GaAgTeSe [No. 9], nickel substituting for gallium (Ni_Ga), at the defect's most favorable μ limit by r²SCAN+rVV10 with HSE06 band edges -> formation energy (E_F = E_g/2) 0.86 eV
CaYCuS3 [Cmcm], (001) surface, ending in half a plane of CaCuS over S, from the bulk band edges by r2SCAN -> VBM depth below vacuum 5.01 eV
tetragonal tin monoxide, potassium–vacancy defect pair (K_Sn–V_Sn) by r2SCAN -> lowest energy found relative to the nearest-neighbour configuration for defects 4.94 Å apart in charge state -3 0.14 eV
diopside (calcium magnesium metasilicate), magnesium-on-calcium antisite (Mg_Ca), at the defect's most favorable μ limit by r²SCAN with HSE06 band edges -> energy of formation for net charge 0 with the electron chemical potential at the VBM 0.31 eV, energy of formation for net charge -1 with the electron chemical potential at the VBM 7.82 eV
FeCoLa2O6 [No. 148], (10-11) surface, terminated by half a plane of Co, with O beneath, from the bulk band edges by HSE06 -> electron affinity 2.04 eV
NbHf3C4 [No. 166], (01-18) surface, NbHf3C4-terminated, with NbHf3C4 beneath by r2SCAN -> γ_surf 1.72 J/m²
gamma-selenium dioxide, (010) surface, terminated by half a plane of O, with Se (out of SeO), O (out of SeO), O, half a plane of O and Se beneath, from the bulk band edges by r²SCAN+rVV10 -> VBM depth below vacuum 8.17 eV
CuAu-type In0.5Ga0.5As, tin–vacancy defect pair (Sn_In–V_Ga), chemically ordered alloy by HSE06 (remark: Sn_In–v_Ga can rearrange into a lower defect) -> total magnetic moment in charge state -1 1 μB, total magnetic moment in charge state -2 0 μB